First-principles data

rev-vdW-DF2 predicts that the Cl adatom on the mixed Al/Co-terminated CoAl(110) surface (Cl coverage 1.5 atoms/nm², lowest-energy site) has a Δz of Cl from the topmost clean-surface atoms (positive outward) of 1.69 Å, a r(Cl–nearest Co) of 2.34 Å, a r(Cl–nearest Al) of 2.40 Å and a Cl Bader charge of -0.65 e.